Ni3Te4 [R-3m], at 10 GPa by r2SCAN-L → calculated bandgap energy 0.00 eV
monoclinic ordered Sn$_{0.5}$Ge$_{0.5}$Se$_{0.25}$Te$_{0.75}$ [#8], +3% [010]/[001] shear strain by HSE06@PBE → calculated direct gap E$_g$,dir 0.744 eV
triclinic C$_8$H$_6$N$_2$O$_2$Te$_4$ [#2], (010) in-plane biaxial strain of -3% by r2SCAN-L → N(E) within ~0.4 eV of E$_F$ 0.092 states/eV per atom
orthorhombic Be$_2$ZnS$_2$Se [#36] by HSE06 → calculated direct gap E$_g$,dir 4.546 eV
orthorhombic BaSnBi$_2$ intermetallic [#63], (100) in-plane biaxial strain of +2% by r²SCAN → N(E) within ~0.2 eV of E$_F$ 0.450 states/eV per atom, strain energy per atom 2.604 meV per atom, mean in-plane stress σ$_∥$ (positive = tensile) 0.650 GPa
rhombohedral FeB$_2$ (iron boride) [#166] by r²SCAN → N(E) within ~0.2 eV of E$_F$ 0.554 states/eV per atom
Pb2ZnWO6 [Fm-3m] by r²SCAN → mean atomic volume 12.8 Å^3/atom
tetragonal AlB$_4$N$_5$ [#119], (100) in-plane biaxial strain of -1.5% by GFN1-xTB (tight binding) (remark: doubtful) → harmonic mean of the directional hole effective masses 2.076 m0